According to r2SCAN+rVV10, ScSeO3Cl [Pnma, No. 62] has a heat of formation of -2.2 eV atom⁻¹.